DFT results

| Compound | Space group | System | Method | E_form [eV] |
|---|---|---|---|---|
| Hf6RuAl2 | P-62m, #189 | neutral Ru_Al, 27-atom cell, from the pure elements | DFT (PBEsol) | 0.69 |
| Pd4NiAlP | P4/mmm, #123 | neutral Ni_i, 28-atom cell, from the pure elements | DFT (r2SCAN) | 1.73 |